With r2SCAN+SOC, we obtain for BiMg<sub>2</sub>O<sub>6</sub>V [No. 63] a VB spin splitting of 0.00 meV, a valence-band spin-splitting strength α<sub>v</sub> of 0.00 eV Å, a conduction-band spin splitting of 0.00 meV and a linear spin-splitting coefficient of the conduction band of 0.00 eV Å.
With r2SCAN+SOC, we obtain for CaF<sub>6</sub>HgRb<sub>2</sub> [No. 225] a VB spin splitting of 0.00 meV, a valence-band spin-splitting strength α<sub>v</sub> of 0.00 eV Å, a conduction-band spin splitting of 0.00 meV and a linear spin-splitting coefficient of the conduction band of 0.00 eV Å.
Calculations on Sc<sub>2</sub>Se<sub>4</sub>Sr [No. 62] with r2SCAN+SOC yield a VB spin splitting of 0.00 meV, a valence-band spin-splitting strength α<sub>v</sub> of 0.00 eV Å, a conduction-band spin splitting of 0.00 meV and a linear spin-splitting coefficient of the conduction band of 0.00 eV Å.
Calculations on orthorhombic antimony triselenide with r2SCAN+SOC yield a VB spin splitting of 0.00 meV, a valence-band spin-splitting strength α<sub>v</sub> of 0.00 eV Å, a conduction-band spin splitting of 0.00 meV and a linear spin-splitting coefficient of the conduction band of 0.00 eV Å.
With r2SCAN+SOC, we obtain for AgCoPtO4 [Imma] a VB spin splitting of 0.00 meV, a valence-band spin-splitting strength α<sub>v</sub> of 0.00 eV Å, a conduction-band spin splitting of 0.00 meV and a linear spin-splitting coefficient of the conduction band of 0.00 eV Å.
Calculations on aluminum monoselenide [No. 166] with r2SCAN+SOC yield a VB spin splitting of 0.00 meV, a valence-band spin-splitting strength α<sub>v</sub> of 0.00 eV Å, a conduction-band spin splitting of 0.00 meV and a linear spin-splitting coefficient of the conduction band of 0.00 eV Å.
Calculations on AcLaNb<sub>2</sub>O<sub>8</sub> [No. 82] with r2SCAN+SOC yield a VB spin splitting of 100 meV and a conduction-band spin splitting of 0.00 meV.
Calculations on Ca<sub>2</sub>LiN<sub>4</sub>Tc [No. 31] with r2SCAN+SOC yield a VB spin splitting of 5 meV and a conduction-band spin splitting of 0.00 meV.
With r2SCAN+SOC, we obtain for AgCsF<sub>6</sub>Pd [No. 149] a VB spin splitting of 3 meV and a conduction-band spin splitting of 13 meV.
Calculations on CaBi6V4O20 [P-1] with r2SCAN+SOC yield a VB spin splitting of 0.00 meV, a valence-band spin-splitting strength α<sub>v</sub> of 0.00 eV Å, a conduction-band spin splitting of 0.00 meV and a linear spin-splitting coefficient of the conduction band of 0.00 eV Å.
Calculations on S<sub>5</sub>Sb<sub>3</sub>Tl [No. 14] with r2SCAN+SOC yield a VB spin splitting of 0.00 meV, a valence-band spin-splitting strength α<sub>v</sub> of 0.00 eV Å, a conduction-band spin splitting of 0.00 meV and a linear spin-splitting coefficient of the conduction band of 0.00 eV Å.
With r2SCAN+SOC, we obtain for ScPSe4 [C2/m] a VB spin splitting of 0.00 meV, a valence-band spin-splitting strength α<sub>v</sub> of 0.00 eV Å, a conduction-band spin splitting of 0.00 meV and a linear spin-splitting coefficient of the conduction band of 0.00 eV Å.
With r2SCAN+SOC, we obtain for BeAl2B28 [P1] a VB spin splitting of 0.00 meV and a conduction-band spin splitting of 0.00 meV.
Calculations on Ca<sub>2</sub>Ge<sub>2</sub>InLi [No. 62] with r2SCAN+SOC yield a VB spin splitting of 0.00 meV, a valence-band spin-splitting strength α<sub>v</sub> of 0.00 eV Å, a conduction-band spin splitting of 0.00 meV and a linear spin-splitting coefficient of the conduction band of 0.00 eV Å.
Calculations on C<sub>10</sub>H<sub>18</sub>MgN<sub>12</sub>O<sub>6</sub> [No. 2] with r2SCAN+SOC yield a VB spin splitting of 0.00 meV, a valence-band spin-splitting strength α<sub>v</sub> of 0.00 eV Å, a conduction-band spin splitting of 0.00 meV and a linear spin-splitting coefficient of the conduction band of 0.00 eV Å.
With r2SCAN+SOC, we obtain for Ba<sub>4</sub>Sb<sub>4</sub>Si [No. 137] a VB spin splitting of 0.00 meV, a valence-band spin-splitting strength α<sub>v</sub> of 0.00 eV Å, a conduction-band spin splitting of 0.00 meV and a linear spin-splitting coefficient of the conduction band of 0.00 eV Å.
With r2SCAN+SOC, we obtain for AsKO<sub>6</sub>Se [No. 149] a VB spin splitting of 2 meV and a conduction-band spin splitting of 0.00 meV.
With r2SCAN+SOC, we obtain for AsRuSe [No. 14] a VB spin splitting of 0.00 meV, a valence-band spin-splitting strength α<sub>v</sub> of 0.00 eV Å, a conduction-band spin splitting of 0.00 meV and a linear spin-splitting coefficient of the conduction band of 0.00 eV Å.
With r2SCAN+SOC, we obtain for Ce<sub>3</sub>N<sub>6</sub>W [No. 36] a VB spin splitting of 20 meV and a conduction-band spin splitting of 29 meV.
With r2SCAN+SOC, we obtain for C<sub>8</sub>H<sub>8</sub>S<sub>4</sub> [No. 14] a VB spin splitting of 0.00 meV, a valence-band spin-splitting strength α<sub>v</sub> of 0.00 eV Å, a conduction-band spin splitting of 0.00 meV and a linear spin-splitting coefficient of the conduction band of 0.00 eV Å.
Calculations on elpasolite Cs<sub>2</sub>F<sub>6</sub>KY with r2SCAN+SOC yield a VB spin splitting of 0.00 meV, a valence-band spin-splitting strength α<sub>v</sub> of 0.00 eV Å, a conduction-band spin splitting of 0.00 meV and a linear spin-splitting coefficient of the conduction band of 0.00 eV Å.
Calculations on Cl<sub>6</sub>CuNa<sub>2</sub>Rh [No. 146] with r2SCAN+SOC yield a VB spin splitting of 0.00 meV, a valence-band spin-splitting strength α<sub>v</sub> of 0.09 eV Å and a conduction-band spin splitting of 0.00 meV.
With r2SCAN+SOC, we obtain for Ba<sub>2</sub>H<sub>6</sub>Pt [No. 64] a VB spin splitting of 0.00 meV, a valence-band spin-splitting strength α<sub>v</sub> of 0.00 eV Å, a conduction-band spin splitting of 0.00 meV and a linear spin-splitting coefficient of the conduction band of 0.00 eV Å.
With r2SCAN+SOC, we obtain for cubic hafnium tungstate a VB spin splitting of 2 meV, a conduction-band spin splitting of 60 meV and a linear spin-splitting coefficient of the conduction band of 0.41 eV Å.
With r2SCAN+SOC, we obtain for rhombohedral ordered Cs$_{0.5}$Rb$_{0.375}$K$_{0.125}$H [R-3m] a VB spin splitting of 0.00 meV, a valence-band spin-splitting strength α<sub>v</sub> of 0.00 eV Å, a conduction-band spin splitting of 0.00 meV and a linear spin-splitting coefficient of the conduction band of 0.00 eV Å.
With r2SCAN+SOC, we obtain for Se<sub>2</sub>Te [No. 5] a VB spin splitting of 210 meV and a conduction-band spin splitting of 11 meV.
With r2SCAN+SOC, we obtain for C13H15Cl2NO2 [P-1] a VB spin splitting of 0.00 meV, a valence-band spin-splitting strength α<sub>v</sub> of 0.00 eV Å, a conduction-band spin splitting of 0.00 meV and a linear spin-splitting coefficient of the conduction band of 0.00 eV Å.
With r2SCAN+SOC, we obtain for YOAt [P4/nmm] a VB spin splitting of 0.00 meV, a valence-band spin-splitting strength α<sub>v</sub> of 0.00 eV Å, a conduction-band spin splitting of 0.00 meV and a linear spin-splitting coefficient of the conduction band of 0.00 eV Å.
Calculations on MgNbO<sub>9</sub>Ra<sub>3</sub>Ta [No. 156] with r2SCAN+SOC yield a VB spin splitting of 0.00 meV, a conduction-band split-off energy of 0.13 eV and a conduction-band spin splitting of 1 meV.
Calculations on BiFr<sub>2</sub>SbSr<sub>2</sub> [No. 99] with r2SCAN+SOC yield a VB spin splitting of 63 meV, a valence-band spin-splitting strength α<sub>v</sub> of 0.40 eV Å and a conduction-band spin splitting of 0.00 meV.
Calculations on RbK5F6 [C2/m] with r2SCAN+SOC yield a VB spin splitting of 0.00 meV, a valence-band spin-splitting strength α<sub>v</sub> of 0.00 eV Å, a conduction-band spin splitting of 0.00 meV and a linear spin-splitting coefficient of the conduction band of 0.00 eV Å.
With r2SCAN+SOC, we obtain for Cs<sub>3</sub>O<sub>7</sub>RbV<sub>2</sub> [No. 12] a VB spin splitting of 0.00 meV, a valence-band spin-splitting strength α<sub>v</sub> of 0.00 eV Å, a conduction-band spin splitting of 0.00 meV and a linear spin-splitting coefficient of the conduction band of 0.00 eV Å.